Computed values

We ran HISS on a single oxygen vacancy with 2 extra H near the amorphous SiO₂/amorphous InGaZnO₄ heterointerface (model 2) (3.2 Å deep in a-InGaZnO₄, measured from interface 1) (remark: one site in one model; shallow levels aren't counted; the passivant doesn't stay bonded at the defect; the defect moves or rebonds away from this site; its depth differs with its charge) and found that its thermodynamically stable charge state with EF at the valence band maximum of amorphous InGaZnO₄ is 4 e and its stable defect charge for the Fermi level at the bottom of the conduction band of amorphous InGaZnO₄ is 2 e.